Crystal & Space group & System & Theory & Remark & Formation energy E$_f$ [eV] \\
\hline
In5P4Sb & Cm & neutral Sb-on-In antisite (site 4 of 5), 30-atom cell, from the pure elements & DFT-LDA & doubtful: it includes the strain energy of another functional's geometry & 1.79 \\